Q: What does SOGGA give for δ-AuSn (P63/mmc) (-0.5% uniaxial strain along [11-20])?
A: The density of states within about 0.2 eV of the Fermi level is 0.318 states/eV per atom and the mean Fermi velocity is 11.31 10⁵ m/s.

Task: estimate the GGA-PBEsol result for orthorhombic AlCu (Pmma) (in the AgAl lattice).
Answer: density of states within about 0.4 eV of the Fermi level 0.292 states/eV per atom and highest zone-centre vibration of the computed cell 188.3 cm⁻¹

Q: What does PET-OMat-S (machine-learned potential) give for orthorhombic ZnCu$_{2}$La$_{2}$ (Immm)?
A: The lowest optical phonon at the zone centre (negative if imaginary) is 74.14 cm⁻¹.

Q: What does rVV10 give for monoclinic ordered SnPtS$_{2}$Te$_{0.5}$Se$_{1.5}$ (Cm) (remark: doubtful: the gap is so narrow that the bands may be inverted)?
A: The hole mass (harmonic mean over directions) is 0.213 m_e.

Q: What does HSE06 hybrid DFT give for triclinic ordered Mg$_{0.5}$Zn$_{0.5}$SnP$_{1.5}$Sb$_{0.5}$ (P1)?
A: The calculated band gap is 1.23 eV.

Task: estimate the r2SCAN meta-GGA result for rhombohedral MoCdF$_{6}$ (R$\bar{3}$) (remark: doubtful: two programs disagree under PBEsol).
Answer: volume 14.7 Å³ per atom

Task: estimate the GGA-PBEsol result for tetragonal W$_{2}$MgCaO$_{8}$ (I$\bar{4}$) (remark: doubtful: the cell is unstable against strain in DFT).
Answer: bulk modulus 89 GPa

Task: estimate the PET-OMat-S (machine-learned potential) result for tetragonal NiRuSi$_{2}$ (P4mm).
Answer: shear modulus (Hill average) 77.73 GPa, Young's modulus (Hill average) 205.8 GPa and Poisson's ratio (Hill average) 0.324